First-principles data

ordered Sn<sub>0.5</sub>Si<sub>0.5</sub>O<sub>2</sub> (F-43m, no. 216) was studied in LDA+U (remark: doubtful), where its harmonic average of the effective mass of holes over crystal directions equals 2.177 m0.
Within MACE-MPA-0+D3(BJ) (machine-learned potential), scandium tantalate (I-4m2, no. 119) is found to have a shear modulus (VRH average) of 55.67 GPa, an aggregate Young's modulus Y (VRH) of 150.7 GPa, an elastic stiffness c11 of 358.1 GPa, an elastic stiffness c12 of 105.1 GPa, an elastic stiffness c13 of 120.9 GPa and an elastic stiffness c33 of 194.1 GPa.
In6As5N (P31m) was studied in DFT (r2SCAN), where its unit-cell edge length a equals 7.230 Å, its unit-cell edge length c equals 6.846 Å, its ρ<sub>calc</sub> equals 5.773 g/cm^3 and its ⟨d<sub>NN</sub>⟩ equals 2.443 Å.
ordered Mg<sub>0.5</sub>Cd<sub>0.5</sub>Te (R3m, no. 160) (+1.5% biaxial strain in the (0001) plane) was studied in DFT-PBEsol (remark: doubtful), where its relative permittivity ε<sub>r</sub> (electronic contribution, averaged over directions) equals 7.099 and its n<sub>∞</sub> (orientational average) equals 2.664.
Fe<sub>5</sub>Co<sub>2</sub>Ni<sub>3</sub> (P4/mmm, no. 123) was studied in EAM (force field), where its mean atomic volume equals 11.4 Å³ per atom.
TiWAl<sub>6</sub> (C2/m, no. 12) (+3% uniaxial strain along [010], other dimensions held) was studied in DFT (r2SCAN), where its electronic density of states near the Fermi level (within about 0.2 eV) equals 0.232 states/eV per atom, its energy difference ΔE with respect to the unstrained lattice equals 9.985 meV atom⁻¹ and its uniaxial stress (tension positive) equals 6.957 GPa.
AuCu5Sn4Bi2 (Cm) was studied in PET-OMAD-S (machine-learned potential) (remark: without LO-TO splitting), where its highest Γ-point phonon frequency equals 235 cm^-1.
Within GFN1-xTB (tight binding), ordered In<sub>0.4</sub>Ga<sub>0.6</sub>P (R3m, no. 160) (at 2 GPa) (remark: without LO-TO splitting) is found to have a highest Γ-point phonon frequency of 394 cm^-1.